Calculated properties

Si, As-Pt pair (As_Si–Pt_Si), charge 0, spin 1/2, about Cs symmetry, nucleus: Si with 4 Si at 2.35 to 2.36 Å, 5.95 Å from the atom with the most spin, mean of 2 alike / PBEsol on HSE06 geometries (remark: the isotropic part lacks core polarization) / isotropic HFCC of ²⁹Si: -37.0 MHz / silicon-29 dipolar hyperfine coupling constant (A∥ − A_iso)/2: -3.90 MHz